Calculated properties

SiZr₃ (P4₂/n, tetragonal) by LDA (remark: doubtful: it includes the strain energy of another functional's geometry) → formation enthalpy -0.59 eV atom⁻¹ [measured: formation enthalpy = -52 kcal/mol, or -0.564 eV/atom (single crystal, 298.15 K)]
CuO₂Sn (P4mm, tetragonal), sheet, 2-layer stack by PBE+D3(BJ) (remark: doubtful) → N(E) within ~0.2 eV of EF 0.307 states/eV per atom